compound, space group, case, functional, result
KHf2(PO4)3, R-3c, -, r2SCAN, maximum phonon wavenumber 1234 cm^-1; highest long-wavelength LO phonon frequency ω_LO 1234 cm^-1; mean vibrational frequency 471 cm^-1; Debye characteristic temperature from the first moment of the phonon spectrum 903 K; maximum phonon gap 365 cm^-1; ZPE 87.5 meV/atom
Mo3WSe2S6, P3m1, -, r2SCAN and r2SCAN+rVV10, largest electro-optic tensor element r_ij 0.20 pm/V; maximum n³r 8.78 pm/V; maximum electro-optic figure of merit n³r/ε (ε along the field) 0.71 pm/V
bismuth scandium oxide BiScO3, Pnma, 300 K, r2SCAN, cubic anharmonic force as a percentage of the harmonic force at classical thermal displacements 16; four-phonon percentage of the total scattering rate of heat-carrying phonons 21; off-diagonal contribution to lattice thermal conductivity in percent 20
Ca2LaTaO6, Pc, at 300 K, r2SCAN, frequency below which phonons contribute 50% of κ_L 48 cm^-1; frequency below which phonons contribute 90% of κ_L 241 cm^-1